Simulation summary

Calculations on V_O near the a-La2O3/a-SiO2 interface (z = 3.1 Å into a-La2O3 (z = 0 at interface 1), bonding neighbors: 4 La) with HSE06 (remark: one site in one model; the glass itself may hold the carrier; this method missed its lab check) yield a thermodynamic transition level ε(+1/0) relative to the valence band maximum of amorphous La2O3 of 4.14 eV, a trap depth below the conduction band of amorphous La2O3, +1/0 transition of 0.58 eV, a thermodynamic transition level ε(+1/0) relative to the valence band maximum of amorphous SiO2 of 6.25 eV and a trap depth below the conduction band of amorphous SiO2, +1/0 transition of 1.22 eV.